* lanthanum zinc nickel oxide (La2ZnNiO6) [R-3]: r2SCAN+U square root of the per-axis mean-square displacement (MSD) of La at 0 K 0.034 Å, square root of the per-axis mean-square displacement (MSD) of Zn at 0 K 0.038 Å, square root of the per-axis mean-square displacement (MSD) of Ni at 0 K 0.032 Å, square root of the per-axis mean-square displacement (MSD) of O at 0 K 0.059 Å